Calculated properties

compound, symmetry, case, method, result
cubic TaV₂Ru, No. 216, -, r²SCAN, lattice constant a 6.128 angstrom; density ρ 11.08 g cm⁻³; nearest-neighbor distance averaged over all atoms 2.653 angstrom; shortest interatomic distance 2.653 angstrom
tetragonal CrNbF₆, No. 123, -, r²SCAN, lattice constant a 4.006 angstrom; lattice parameter c 7.929 angstrom; density ρ 3.378 g cm⁻³; nearest-neighbor distance averaged over all atoms 1.983 angstrom; mean separation ⟨d⟩ between niobium and its 6 closest neighbors 2.007 angstrom
hexagonal ErAl₃C₃, No. 194, -, GGA-PBEsol, lattice constant a 3.403 angstrom; lattice parameter c 17.05 angstrom
La2CuIn7, P4mm, -, r²SCAN, lattice constant a 4.685 angstrom; lattice parameter c 11.76 angstrom
orthorhombic Y₄PtAl₃, No. 25, "Ga-for-Pt substitution, 1-in-4 replacement", r²SCAN, lattice constant a 3.921 angstrom; b-axis length 4.379 angstrom; lattice parameter c 11.33 angstrom; average nearest-neighbor distance at the 9-coordinate dopant site 3.033 angstrom; change in cell volume per atom 0.603 %
Ni5GeS2, I4/mmm, -, r²SCAN+rVV10, lattice constant a 3.533 angstrom; lattice parameter c 17.09 angstrom
orthorhombic SnGeO₄, No. 65, "Fe-for-Ge substitution, 1-in-8 replacement", r²SCAN, lattice constant a 6.412 angstrom; b-axis length 6.537 angstrom; lattice parameter c 3.059 angstrom; average nearest-neighbor distance at the 6-coordinate dopant site 1.952 angstrom; change in cell volume per atom 0.157 %
trigonal CdGeTeO₆, No. 149, "N-for-O substitution, 1-in-18 replacement", r²SCAN, lattice constant a 5.064 angstrom; lattice parameter c 4.880 angstrom; average nearest-neighbor distance at the 2-coordinate dopant site 1.988 angstrom; change in cell volume per atom 0.752 %
Fe4AlSi3, P4/mmm, "Zn substituting for Al, 1 in 4", r²SCAN, lattice constant a 3.885 angstrom; lattice parameter c 5.512 angstrom; average nearest-neighbor distance at the 8-coordinate dopant site 2.412 angstrom; change in cell volume per atom 0.221 %
Co4Ni3Ag, P2/m, -, r²SCAN, lattice constant a 4.456 angstrom; b-axis length 2.518 angstrom; lattice parameter c 8.367 angstrom
trigonal SrInP, No. 156, -, r²SCAN, lattice constant a 4.190 angstrom; lattice parameter c 5.637 angstrom
cubic PtCu₃, No. 221, "Sc-for-Pt substitution, 1-in-8 replacement", r²SCAN, lattice constant a 3.698 angstrom; average nearest-neighbor distance at the 12-coordinate dopant site 2.647 angstrom; change in cell volume per atom 1.183 %